Crystal  Space group  Case  measured  Functional  Remark  Electron affinity [eV]
HfTiO4 (010) surface  P21212  t_film = 10.2 Å  -  DFT (PBEsol)  -  3.86
Cd2SnO4  -  (010) thin film, about 10 Å thick, with germanium in place of the outermost cadmium  -  HSE06 hybrid DFT  -  4.22
SiSn  Amm2  (010) surface, 16.9 Å film, hydrogen-capped  -  DFT-LDA  -  3.75
HgZnSe2 (10-10) surface  P63mc  t_film = 3.6 Å  -  DFT (PBEsol)  -  4.42
antifluorite Li2O (111) surface  -  t_film = 16.0 Å  -  PBE+D3  -  0.78
zinc-blende BP (110) surface  F-43m  t_film = 6.4 Å  -  DFT (PBE)  -  5.12
ZnSiN2 (11-20) surface  R3m  t_film = 9.3 Å  -  DFT (PBE)  -  4.27
γ-AlH3 (010) surface  -  t_film = 3.7 Å  -  r2SCAN meta-GGA  -  2.69
In2AsP (11-20) surface  P3m1  t_film = 4.2 Å  -  DFT (PBEsol)  -  3.63
arsenopyrite-type FeSbS (010) surface  -  t_film = 5.8 Å  -  DFT (PBEsol)  doubtful  4.72
AlGa3N4 (010) surface  Cm  t_film = 4.7 Å  -  HSEsol  -  3.66
Zn3SO2 (110) surface  Cmc21  t_film = 10.2 Å  -  DFT (PBEsol)  -  4.68
InGaSe2  P63mc  sheet, 2 layers  -  HSE06@PBE  doubtful  4.09
AlVO4 (100) surface  I-4m2  t_film = 7.4 Å  -  HSE06 hybrid DFT  -  6.39
stishovite (SiO2)  P42/mnm  (001) surface, 6.7 Å film  SiO2 (phase not stated): electron affinity 0.9 eV  r2SCAN+D3(BJ)  -  3.84
CdCl2  R-3m  two-dimensional (2D) nanosheet, 5-layer stack  -  HSE06@PBE  -  4.06
K4ZnP2 (11-20) surface  R-3m  t_film = 14.1 Å  -  LAK  -  2.18
Sc4SeTe5  Cm  two-dimensional (2D) nanosheet, thickness 1 layer  -  rev-vdW-DF2  -  5.08
In2O3 (100) surface  C2/m  t_film = 17.4 Å  In2O3 (Ia-3): electron affinity 4.45 eV  HSE06@PBE  -  5.33
GeSb2S2Te2  -  sheet  -  DFT-LDA  doubtful  4.90
BePdF6 (11-20) surface  R-3  t_film = 4.8 Å  -  DFT-LDA  -  9.03
Hf3ZrS4Se4  P3m1  two-dimensional (2D) nanosheet, thickness 1 layer  -  DFT (PBE)  -  5.13
Bi3SbTe6  -  neutral tellurium vacancy (site 1 of 6) in a sheet, cell size N_atoms = 20  -  HSE03  -  4.25
WMoS3Te  Pm  two-dimensional (2D) nanosheet, 2-layer stack  -  r2SCAN+rVV10  doubtful  5.35
Al3N2As  Imm2  (100) surface, 6.6 Å film  -  r2SCAN+SOC  -  3.32
3C-SiC  F-43m  (110) surface, 18.6 Å film, hydrogen-capped  -  HSE06 hybrid DFT  -  3.17
diamond cubic Si  Fd-3m  (110) surface, 9.6 Å film, hydrogen-capped  -  DFT-LDA  -  3.87
Mg4PBr5 (10-10) surface  P-62m  t_film = 20.4 Å  -  PBE0@PBE  -  2.72
Al2PSb (11-20) surface  P3m1  t_film = 8.2 Å  -  LAK  -  3.63
MoSeTe  P63mc  sheet, 3 layers  -  PBE+D3(BJ)  doubtful  5.24
Al3P2As  I-4m2  (100) surface, 9.9 Å film  -  DFT (PBEsol)  -  4.70
CdHfO3 (11-20) surface  R3c  t_film = 11.0 Å  -  r2SCANh  -  3.46